First-principles data

Zr3Ag3Hg2 (No. 25)
functional: AM05
remark: doubtful: it includes the strain energy of another functional's geometry
formation energy from the elements: -0.04 eV per atom

MnPtCo2 (No. 35), on the lattice of MnFeCo2
functional: optB88-vdW
magnetic moment: 1.35 μ_B/atom

Mn5Co3N2 (Pmm2)
functional: DFT-LDA
remark: doubtful
longest N–X distance (X = first-shell neighbor): 1.850 Å

ZnGeO2 (No. 36)
functional: DFT (PBE)
remark: doubtful: it includes the strain energy of another functional's geometry
formation energy from the elements: -1.13 eV per atom